Calculated properties

CdZnCl4, 2D form, strained +3% along both in-plane axes
functional: HSE06@PBE
valence band maximum below the vacuum level: 9.03 eV

HfSSe, 2D form
functional: r2SCAN+SOC
valence band maximum below the vacuum level: 6.80 eV

SnSb2Te4, sheet
functional: HSE06 hybrid DFT
remark: doubtful: the step to a band edge, which was taken from another method's bands, may not hold here
valence band maximum below the vacuum level: 4.92 eV

germanium phosphide (GeP), 2D form, strained +2.25% along both in-plane axes
functional: WC
valence band maximum below the vacuum level: 5.64 eV